Calculated properties

| compound | symmetry | case | theory | remark | surface energy [J/m2] |
|---|---|---|---|---|---|
| Ca3UO6 | P21/c | (110) surface | r2SCAN | - | 1.13 |
| VPd6Al(1 1 3) surface | P4/mmm | - | PBEsol | - | 1.95 |
| TbFeO3(01-12) surface | R-3 | - | r2SCAN+U | - | 1.09 |
| K2PaF7(0 0 1) surface | C2/c | - | r2SCAN | - | 0.26 |
| NaAlP2S6(1 0 0) surface | Fdd2 | - | r2SCAN | perhaps lowered by a distortion | 0.23 |
| AgRuO4(1 1 2) surface | I41/a | - | r2SCAN | - | 0.30 |
| HfZr2N | Cmc21 | (061) surface | r2SCAN | - | 1.94 |
| Cs12Rb3Au4(2 1 0) surface | Im-3m | - | r2SCAN | - | 0.11 |
| Sr2GaSbO6 | R-3 | (02-21) surface | r2SCAN | may be polar | 1.38 |
| Ba3Co(CN)3(12-30) surface | P63/m | no spin | r2SCAN | - | 0.56 |
| CaMnO3 | Pnma | (010) surface | r2SCAN+U+rVV10 | may be polar | 1.67 |
| Hf2NbSi2(3 1 0) surface | P4/mbm | - | r2SCAN | - | 2.52 |
| ZnGeTeO6(0001) surface | P312 | - | r2SCAN+rVV10 | may be polar | 2.06 |
| Ca2Ga2S5(0 1 1) surface | Pbca | - | r2SCAN | perhaps lowered by a distortion | 0.60 |
| In4Se3(1 2 0) surface | Pnnm | - | PBEsol | - | 0.37 |
| AcGe2(1 0 7) surface | I41/amd | - | r2SCAN | - | 0.65 |